DFT results

MACE-MPA-0 (machine-learned potential) predicts that the (11-20) surface of BaPdAgZn [R3m] (6.7 Å film) has a surface energy σ of 0.61 J/m².
DFT (PBEsol) gives cubic CuIrPdTi(110) surface [F-43m, no. 216] (8.5 Å film) a surface energy σ of 2.14 J/m².
DFT (PBEsol) predicts that monoclinic Ga3Hf3Zn(001) surface [C2/m, no. 12] (12.3 Å film) has a surface energy σ of 2.09 J/m².
r2SCAN+SOC predicts that the (100) surface of V5Pd [C2/m] (13.3 Å film) (remark: doubtful: it includes the strain energy of another functional's geometry) has a surface energy σ of 3.12 J/m².
HISS predicts that tetragonal Hf4Rh3Ru(100) surface [I4/mmm, no. 139] (11.3 Å film) (remark: doubtful: it includes the strain energy of another functional's geometry) has a surface energy σ of 1.74 J/m².
EAM (force field) gives hexagonal AgPdZr(10-10) surface [P6_3/mmc, no. 194] (12.3 Å film) a surface energy σ of 1.80 J/m².
DFT (PBEsol) gives tetragonal Ba2NbO6Tb(100) surface [I4/m, no. 87] (11.9 Å film) a surface energy σ of 1.01 J/m².
hybrid DFT (HSE06) gives the (001) surface of Ba2NiO4 [I4/mmm] (19.3 Å film) (remark: doubtful: it includes the strain energy of another functional's geometry) a surface energy σ of 0.29 J/m².
hybrid DFT (HSE06) predicts that tetragonal CLa5S4(110) surface [I4/m, no. 87] (12.9 Å film) (remark: doubtful: it includes the strain energy of another functional's geometry) has a surface energy σ of 0.77 J/m².
HISS gives the (010) surface of La8Ag2Al [C2/m] (7.7 Å film) (remark: doubtful: it includes the strain energy of another functional's geometry) a surface energy σ of 0.83 J/m².
EAM (force field) predicts that orthorhombic Co2Fe3NiPt4(110) surface [Pmm2, no. 25] (8.6 Å film) has a surface energy σ of 2.31 J/m².
optB88-vdW predicts that hexagonal MnSn2Y6(10-10) surface [P-62m, no. 189] (7.0 Å film) (remark: doubtful: it includes the strain energy of another functional's geometry) has a surface energy σ of 1.21 J/m².